Computed values

KLi₃TiSe₄ [#160], temperature: 600, doping: 21 | a constant relaxation time in r²SCAN with spin-orbit coupling | thermoelectric power for 10²¹ electrons/cm³ at 600 K assuming a constant relaxation time: -194 uV/K | CRTA Seebeck coefficient α at a p-type doping level of 10²¹ cm⁻³ and 600 K: 167 uV/K
AcBiTe [#129] | rev-vdW-DF2 | atomic volume: 35.0 Å3/atom
V2O5 [C2] | r²SCAN+rVV10 | density ρ: 3.76 g/cm3 | formation energy with respect to competing phases: 51 meV/atom | cohesive energy: 5.90 eV per atom; vs observed: V2O5 (Pmmn): cohesive energy = 5.6292 eV per atom (0 K); V2O5 (α, Pmmn): density = 3.4 g/cm³
ScIr7 [Fm-3m] | r²SCAN, from the optical spectrum | Drude plasma frequency: 7.38 eV
NH4GeI3 [R3m] | rev-vdW-DF2 | magnetic moment: 0.00 μ_B/atom
PbF₂ [#189] | HSE06 hybrid DFT | calculated Eg (direct): 4.45 eV; vs observed: PbF2 (cubic, Fm-3m): band gap = 5.0 eV
LiNbNi₂Bi₂ [#122] | r²SCAN+rVV10 | E_form: -0.24 eV per atom
NaTaO₃ [#160], element: Na, temperature: 1200, vacancies: 2 | PET-MAD, by classical dynamics (remark: an upper limit) | log₁₀ Dtr of Na (or upper bound) at 1200 K for a vacancy fraction of 2% on its sublattice (universal-potential MD): -7.72 cm²/s | log₁₀ Na-ion conductivity (or upper bound) at 1200 K with 2% Na vacancies from MD with a universal interatomic potential: -3.33 S/cm
Lu₂CuAuSe₄ [#156] | HSE06 hybrid DFT | calculated Eg (direct): 1.84 eV | density ρ: 8.00 g/cm3 | formation energy with respect to competing phases: 78 meV/atom
NbFePt₂ [#123] | r2SCAN meta-GGA | E_form: -0.53 eV per atom
sulvanite Cu₃NbTe₄ | r²SCAN, of the electrons alone, at long wavelengths | linear birefringence: 0.000 | optical index n: 3.070
Ta₇Ga [#123] | r2SCAN meta-GGA | atomic volume: 17.6 Å3/atom